DFT results

Calculations on orthorhombic Cs<sub>3</sub>RbOI<sub>2</sub> in Immm, #71 with MACE-MPA-0 (machine-learned potential) yield a V/N of 46 A^3/atom.
Calculations on trigonal Ge<sub>3</sub>S<sub>2</sub>Te<sub>4</sub> in P3m1, #156 with r²SCAN+D3(BJ) yield a V/N of 25 A^3/atom.
With DFT (PBEsol), we obtain for hexagonal scandium cobalt gallium germanide (Sc<sub>3</sub>CoGa<sub>3</sub>Ge<sub>2</sub>) in P-62m, #189 (+1.5% strain applied along the [1-100] axis) a V/N of 16 A^3/atom.
With r2SCAN meta-GGA, we obtain for tetragonal intermetallic WPd<sub>3</sub>Cu<sub>2</sub> in P4/mmm, #123 (under biaxial strain of +2% in the (001) plane) a V/N of 14 A^3/atom.
With DFT (PBEsol), we obtain for monoclinic gallium bismuth oxide (GaBiO<sub>2</sub>) in C2/m, #12 a V/N of 14 A^3/atom.
Calculations on Cs2FeBrF6 in I4/mmm (spins ferromagnetic) with LDA+U (remark: doubtful: the cells may differ in a second way, such as a distortion that only some of them made, so their differences needn't come from the stated change) yield a V/N of 18 A^3/atom.
Calculations on rhombohedral intermetallic NiAgPt<sub>5</sub> in R3m, #160 with r2SCAN meta-GGA yield a V/N of 15 A^3/atom.
Calculations on GaAl3P4 in Pmm2 (-0.75% biaxial strain in the (100) plane) with GAM yield a V/N of 20 A^3/atom.
Calculations on tetragonal lanthanum bismuth arsenide (La<sub>2</sub>BiAs) in P4/mmm, #123 (at a pressure of 1 GPa) with r2SCAN meta-GGA yield a V/N of 33 A^3/atom.
Calculations on trigonal bismuth iron fluoride (BiFe<sub>2</sub>F<sub>9</sub>) in P321, #150 with DFT (PBEsol) (remark: not the ground state) yield a V/N of 14 A^3/atom.
Calculations on trigonal MgZn<sub>5</sub>Se<sub>2</sub>Te<sub>4</sub> in P3m1, #156 (under biaxial strain of -2.4% in the (0001) plane) with HSE06 hybrid DFT yield a V/N of 27 A^3/atom.
Calculations on In5GaAl2N2P6 in Cm with MACE-MPA-0 (machine-learned potential) yield a V/N of 22 A^3/atom.